[r²SCAN] triclinic Li₂O₄Rb₂Si in P-1: B0 = 52 GPa